NiPS3 in C2/m, No. 12 / r2SCAN+rVV10 / exfoliation energy per unit area 18.3 meV Å⁻²
KBaScWO6 in P42/mmc, No. 131 / r2SCAN / mean atomic volume 13.3 Å³/atom